DFT results

[DFT (PBE)] 3C-SiC (110) surface, 6.2 Å layer with hydrogen surface passivation: slab thickness between the outermost non-H nuclei = 4.629 angstrom, smallest separation between two non-hydrogen atoms = 1.879 angstrom
[DFT (PBEsol)] ordered Si₀.₅Ge₀.₅ (010) surface (C2/c), 11.8 Å layer with hydrogen surface passivation: slab thickness between the outermost non-H nuclei = 9.793 angstrom, smallest separation between two non-hydrogen atoms = 2.346 angstrom
[DFT (PBEsol)] Si3Ge2Sn (P3m1), (11-20) surface, 4.0 Å film, hydrogen-capped: slab thickness between the outermost non-H nuclei = 2.198 angstrom, smallest separation between two non-hydrogen atoms = 2.348 angstrom
[DFT (PBE)] BC8 Si (001) surface, 10.0 Å layer with hydrogen surface passivation: slab thickness between the outermost non-H nuclei = 7.817 angstrom, smallest separation between two non-hydrogen atoms = 2.321 angstrom
[DFT (r2SCAN)] C (Fd-3m), (110) surface, 7.5 Å film, hydrogen-capped: slab thickness between the outermost non-H nuclei = 6.250 angstrom, smallest separation between two non-hydrogen atoms = 1.522 angstrom
[DFT (PBEsol)] ordered Sn₀.₂₅Ge₀.₇₅ (112̄0) surface (R3m), 4.2 Å layer with hydrogen surface passivation: slab thickness between the outermost non-H nuclei = 2.150 angstrom, smallest separation between two non-hydrogen atoms = 2.434 angstrom
[DFT (r2SCAN)] ordered Ge₀.₂₅Si₀.₇₅ (110) surface (Pmma), 6.9 Å layer with hydrogen surface passivation: slab thickness between the outermost non-H nuclei = 5.376 angstrom, smallest separation between two non-hydrogen atoms = 2.336 angstrom
[DFT (PBE)] GeSi₂ (010) surface (Imm2), 17.7 Å layer with hydrogen surface passivation: slab thickness between the outermost non-H nuclei = 15.66 angstrom, smallest separation between two non-hydrogen atoms = 2.362 angstrom
[DFT (PBEsol)] ordered Sn₀.₅Ge₀.₅ (110) surface (F4̄3m), 8.7 Å layer with hydrogen surface passivation: slab thickness between the outermost non-H nuclei = 6.398 angstrom, smallest separation between two non-hydrogen atoms = 2.621 angstrom
[DFT (r2SCAN)] Si₃GeSn₂ (100) surface (Imm2), 6.1 Å layer with hydrogen surface passivation: slab thickness between the outermost non-H nuclei = 4.304 angstrom, smallest separation between two non-hydrogen atoms = 2.345 angstrom
[DFT (PBEsol)] Sn (0001) surface (P6₃/mmc), 22.6 Å layer with hydrogen surface passivation: slab thickness between the outermost non-H nuclei = 19.70 angstrom, smallest separation between two non-hydrogen atoms = 2.813 angstrom
[DFT (PBE)] ordered Sn₀.₂₅Si₀.₇₅ (101̄0) surface (P3̄m1), 7.0 Å layer with hydrogen surface passivation: slab thickness between the outermost non-H nuclei = 4.857 angstrom, smallest separation between two non-hydrogen atoms = 2.355 angstrom
[DFT (PBE)] ordered Ge₀.₄Si₀.₆ (100) surface (C2/m), 17.1 Å layer with hydrogen surface passivation: slab thickness between the outermost non-H nuclei = 15.96 angstrom, smallest separation between two non-hydrogen atoms = 2.352 angstrom
[DFT (PBE)] diamond-cubic Ge (001) surface (Fd3̄m), 13.0 Å layer with hydrogen surface passivation: slab thickness between the outermost non-H nuclei = 11.39 angstrom, smallest separation between two non-hydrogen atoms = 2.472 angstrom
[DFT (PBEsol)] wurtzite SnC (112̄0) surface, 8.9 Å layer with hydrogen surface passivation: slab thickness between the outermost non-H nuclei = 7.094 angstrom, smallest separation between two non-hydrogen atoms = 2.158 angstrom
[DFT (PBE)] SnSi₅ (tin silicide) (P3m1), (112̄0) surface plane, 8.0 Å layer with hydrogen surface passivation: slab thickness between the outermost non-H nuclei = 6.420 angstrom, smallest separation between two non-hydrogen atoms = 2.354 angstrom